| crystal | space group | system | functional | result |
|---|---|---|---|---|
| WTa2S6 | - | freestanding sheet | DFT (PBEsol) | mean distance to the nearest neighbour 2.420 Å; height between the outermost atoms 3.106 Å; lattice constant a 5.638 Å; mean distance from W to its 6 nearest neighbours 2.411 Å; mean distance from Ta to its 6 nearest neighbours 2.452 Å |
| Ga2Y | - | (11-20)-oriented film, approx. thickness 13 Å, Pb instead of the outermost Ga | DFT (PBE) | mean distance to the nearest neighbour 2.760 Å; height between the outermost atoms 11.88 Å; distance from a replaced site to the nearest atom of the rest of the film 2.889 Å |
| AlGaPSb | P3m1 | (11-20) facet, 4.1 Å thin film | DFT (PBEsol) | mean distance to the nearest neighbour 2.376 Å; distance between the film's outermost nuclei 3.005 Å; shortest distance between two atoms 2.288 Å |
| sodium tetrathioarsenate (Na3AsS4) | I-43m | (001) facet, 10.5 Å thin film | DFT (PBEsol) | mean distance to the nearest neighbour 2.435 Å; distance between the film's outermost nuclei 9.587 Å; shortest distance between two atoms 2.177 Å |
| GaInSSe | R3m | freestanding sheet, N = 2 layers | PBE+D3(BJ) | mean distance to the nearest neighbour 2.510 Å; height between the outermost atoms 13.09 Å; mean spacing of the layers 8.044 Å |
| B20 NiSi | P213 | (001) surface, 4.5 Å film | DFT (PBEsol) | mean distance to the nearest neighbour 2.271 Å; distance between the film's outermost nuclei 2.822 Å; shortest distance between two atoms 2.253 Å |
| Ir3CuCo2Al6 | P-3m1 | (10-10) surface, 10.9 Å film | DFT (PBE) | mean distance to the nearest neighbour 2.494 Å; distance between the film's outermost nuclei 10.11 Å; shortest distance between two atoms 2.378 Å |
| Ge4STeSe2 | - | sheet | DFT (PBEsol) | mean distance to the nearest neighbour 2.511 Å; height between the outermost atoms 2.937 Å; lattice constant a 7.912 Å; lattice constant b 8.229 Å; mean distance from Se to its 3 nearest neighbours 2.602 Å; mean distance from Te to its 3 nearest neighbours 2.787 Å |
| VNbO4 | P21/c | (010) surface, 7.1 Å film | DFT (PBEsol) | mean distance to the nearest neighbour 1.882 Å; distance between the film's outermost nuclei 6.745 Å; shortest distance between two atoms 1.807 Å |
| wurtzite InAs | P63mc | (11-20) surface, 10.7 Å film | r2SCAN meta-GGA | mean distance to the nearest neighbour 2.626 Å; distance between the film's outermost nuclei 9.066 Å; shortest distance between two atoms 2.594 Å |
| TaPtSi2 | Pmn21 | (100) surface, 7.0 Å film | DFT (PBEsol) | mean distance to the nearest neighbour 2.450 Å; distance between the film's outermost nuclei 5.490 Å; shortest distance between two atoms 2.343 Å |
| TaNbGa6 | C2/m | (010) surface, 3.8 Å film | DFT (PBE) | mean distance to the nearest neighbour 2.589 Å; distance between the film's outermost nuclei 2.769 Å; shortest distance between two atoms 2.560 Å |